crystal; space group; system; method; V/N [Å³ per atom]
TiTa2Si6; C222; -1% uniaxial strain along [010]; PET-MAD-S 1.6 (machine-learned potential); 14.0